DFT results

At the r²SCAN level, orthorhombic Hf$_5$ZrSn$_2$Ge (#38) (+2.4% uniaxial strain along [010]) shows a d$_{max}$ from Zr to its first coordination shell of 3.297 Å and an average strain perpendicular to the loading direction of -0.720 %.